Calculated properties

Formula	Space group	System	Functional	Remark	Minimum vertical separation between the two lowest conduction bands near the CBM (HSE06, up to 5 eV) [eV]
Sr3AlSbO7	I4mm	-	HSE06	-	2.46
NdS2Tl	R-3m, no. 166	carriers: electrons	HSE06	without spin-orbit coupling	0.29
BeGeN2	Pmc21	-	HSE06	-	1.26
HgSiN2	Pna21	-	HSE06	-	2.20
CaGe4O9	P321, no. 150	carriers: electrons	HSE06	-	1.77
BaO6SrZr2	P4/mmm, no. 123	-	HSE06	-	0.00
Ag2CrO4 (disilver chromate)	Pnma, no. 62	-	HSE06	-	0.00
calcite-type GaBO3	R-3c	-	HSE06	-	2.19